DFT results

| formula | symmetry | theory | result |
|---|---|---|---|
| MgGa2TeO6 | C2/c | r2SCAN | Pugh's ratio B/G 2.11; longitudinal speed of sound 5.73 km/s; v_t 3.09 km/s; mean sound velocity v_m 3.45 km/s; Debye temperature 449 K; minimum lattice thermal conductivity 1.3 W/m·K |
| W4Ir5Zn | P4/mmm | r2SCAN | shear elastic modulus 178 GPa; Young's modulus of elasticity 450 GPa; Poisson coefficient 0.27; ρ_calc 20 g/cm³; B 319 GPa; A_U 0.52 |
| Sc₂Mg₃Cu₂ | Cmmm | r2SCAN | calculated E_g 0.0 eV |
| C₅H₅NIBr | P1̄ | r2SCAN+rVV10 | magnitude of C_Q(I) 146 MHz; highest nuclear quadrupole resonance frequency of iodine 43.7 MHz; V_zz(Br) 77.3 ×10²¹ V/m²; electric field gradient asymmetry η at the bromine nucleus 0.17; magnitude of C_Q(Br) 577 MHz; highest nuclear quadrupole resonance frequency of bromine 290 MHz |
| ThAgAsO | P4/nmm | r2SCAN | elastic modulus c11 226 GPa; elastic modulus c12 88.9 GPa; elastic modulus c13 80.2 GPa; elastic modulus c33 136 GPa; elastic modulus c44 58.4 GPa; elastic modulus c66 75.3 GPa |
| YBiBr6 | C2 | r2SCAN+rVV10 | m*_e (∥ layers) 2.6 m_0; electron DOS effective mass 5.3 m_0; conduction-band effective DOS at room temperature 3.1e+20 cm^-3; energy separation between the two lowest conduction bands 0.04 eV; effective mass of a hole (m*_h) 2.0 m_0; in-plane effective mass of holes 1.9 m_0 |
| Ba6ZnGa3 | P21/m | r2SCAN | number of electrons in occupied 4p states per Ga atom 2.9; E_F-referenced center of mass of the occupied Ga 4p partial DOS -1.04 eV |
| Cs₃Ag₂PbF₉ | P3̄m1 | r2SCAN | DOS(E_F) 0.27 per eV per atom |